crystal; symmetry; method; remark; total energy relative to the octahedrally coordinated 1T polytype [meV/atom]
zirconium ditelluride; Pa-3, no. 205; LDA (VWN); doubtful: it includes the strain energy of another functional's geometry; 305.5